| crystal | case | functional | remark | IR intensity per cell summed over both in-plane directions [km/mol] |
|---|---|---|---|---|
| (101) surface of α-cristobalite SiO2 with 4.9 Q³ silanols/nm² | band of the Si-O stretch of OH bonded to La and Si (one mode per cell) at the reacting site after the step La-O-H* + Hf(NMe2)4 → La-O-Hf(NMe2)3* + HNMe2 (earlier: LaCp3 binds at O-H and loses Cp as CpH, then H2O replaces the grafted group's Cp with OH, releasing CpH (twice)), 1.6 nm² supercell | DFT (PBEsol) | not checked against measurements; another conformer than in r2SCAN+rVV10; other bonds also changed, which the equation doesn't show; the product may have lower forms; rough, from few k-points | 190 |